bare Ru(0001) slab, surface Ru atom (bonded to 9 Ru, and to Cl and Hf of the adsorbate; 0.1 Å above the adsorbate-free surface's top heavy atom; one of 2 alike) beside the adsorbed product of the step HfCl4 → HfCl3* + Cl*, surface coverage 0.99 nm⁻²; r2SCAN+rVV10 (remark: the product may have lower forms); smallest bond length d(Ru–Ru): 2.60 Å; longest Ru–Ru bond length: 2.81 Å; Ru–Cl bond length to the adsorbate: 2.53 Å; Ru–Hf bond length to the adsorbate: 3.01 Å